[r²SCAN] FeB-type titanium monosilicide in Pnma, #62, dilute limit of Ru doping (remark: it replaces Ti; with a chemical potential of -1.54 eV for the replaced atom): solution energy relative to the elemental solute = -0.03 eV